| compound | space group | system | theory | remark | work function φ [eV] |
|---|---|---|---|---|---|
| Co3Fe4 | R-3m | (0001) facet, 17.0 Å film | GGA-PBEsol | - | 4.07 |
| Mo5W4Zr | P4/mmm | (110) facet, 4.5 Å film | vdW-DF3-opt2 | - | 4.64 |
| Mn3Ti2Si | P63/mmc | (10-10) facet, 4.1 Å film | r²SCAN | doubtful | 4.36 |
| Al2ZnPtY | I4mm | (100) facet, 6.1 Å film | HSE | - | 3.96 |
| InHf2N | R3m | (11-20) facet, 6.4 Å film | r²SCAN | - | 3.42 |
| AlTa | I41/amd | (110) facet, 11.1 Å film | r2SCAN+SOC | - | 4.11 |
| YMg2Sr | P4/mmm | (110) facet, 13.9 Å film | r²SCAN | - | 3.27 |
| InScO | R-3m | (10-11) facet, 11.8 Å film | r²SCAN | - | 3.46 |
| Cu2Mg | P63/mmc | (10-10) facet, 12.8 Å film | HSE | - | 3.72 |
| Pt2CoRh | R-3m | (11-20) facet, 9.4 Å film | HSE | doubtful | 4.60 |
| GaReSi | P4/nmm | (110) facet, 4.5 Å film | HSE | - | 4.42 |
| MnScGe | I4/mmm | (001) facet, 20.1 Å film | DFT-LDA | - | 3.58 |
| Pt2BaAs2 | I4/mmm | (100) facet, 8.9 Å film | vdW-DF3-opt2 | - | 4.13 |
| Sn2InLa6 | P-62m | (10-10) facet, 15.0 Å film | GGA-PBEsol | - | 2.89 |
| AlPdMgBa | R3m | (11-20) facet, 8.9 Å film | HSE | - | 2.89 |
| NbRh | P4/mmm | (101) surface, 6.8 Å film | HSE12s+SOC | - | 4.55 |
| BiHfSr2O6 | P21/c | (010) facet, 6.0 Å film | r2SCAN+rVV10 | doubtful: a missing or small moment may come from starting with too little spin, or none | 5.14 |
| GaZn2Ir3 | Cmmm | (010) facet, 19.1 Å film | GGA-PBEsol | - | 5.14 |
| SnZn5Sc6 | - | thin (010)-oriented layer, about 7 Å thick ({110} on the underlying cubic axes) | HISS+SOC | - | 3.98 |
| HfSn4SSe9 | - | Cl substituting for Se (site 2 of 9) in a sheet, 1 in 18 | r²SCAN | doubtful | 5.32 |
| Ni2CoFe | P-3m1 | (10-10) facet, 8.5 Å film | DFT-LDA | - | 5.00 |
| Al4Cu2Ti3 | C2/m | (010) facet, 6.4 Å film | r²SCAN | - | 4.53 |
| CoTeBr | Pmmn | freestanding sheet, 1 layer | vdW-DF | - | 5.71 |
| Rh4MgSe8 | F-43m | (001) facet, 10.4 Å film | GGA-PBEsol | - | 5.37 |
| WPt2 | Immm | (010) surface, 3.9 Å film | r²SCAN | - | 5.38 |
| YMg5Ca2 | I4/mmm | (100) facet, 10.7 Å film | r²SCAN | - | 3.35 |
| Sn3PdBa | I4mm | (100) facet, 7.3 Å film | HSE | doubtful | 3.71 |
| Cu2P | - | thin (111)-oriented layer, about 12 Å thick, with Au for the outermost Cu | HSE | doubtful | 4.53 |
| Y2RhSn | P21/m | (010) surface, 3.9 Å film | r2SCAN+SOC | - | 3.59 |
| Zn3Au2 | Fdd2 | (100) facet, 9.2 Å film | GGA-PBEsol | - | 4.77 |
| Ga3Sr2 | Fdd2 | (100) facet, 10.4 Å film | r²SCAN | - | 2.29 |
| PtKRbTe2 | Imm2 | (100) facet, 4.0 Å film | r²SCAN | - | 3.80 |